Computed values

At the harmonic transition-state theory on r2SCAN+rVV10//rev-vdW-DF2 level, the surface reaction CH3CCH(ads) + O(ads) → CH2CCH(ads) + OH(ads) on Mo(110) (remark: the same calculation in rev-vdW-DF2 missed its lab check on barriers) shows a log10 of the site-normalized forward rate constant in s⁻¹ at unit coverages, 200 °C of -5.1, a log10 of the site-normalized forward rate constant in s⁻¹ at unit coverages, 300 °C of -2.0, a log10 of the site-normalized forward rate constant in s⁻¹ at unit coverages, 400 °C of 0.2 and a 300 °C reverse rate constant per site at unit coverages, log10(k/s⁻¹) of 9.0.